DFT results

| compound | symmetry | method | remark | maximum zone-center phonon frequency (no LO-TO splitting) [1/cm] |
|---|---|---|---|---|
| CdHg3ZnTe5 | R3m | PET-OMat-S (machine-learned potential) | without LO-TO splitting | 167 |